Simulation summary

Q: What does DSH give for neutral V_{O} (next to 2 Al and 2 Ti) in TiZrAl4O10 in Amm2 (simulation box of 48 atoms) (remark: doubtful)?
A: The computed widest gap near the Fermi level is 3.715 eV.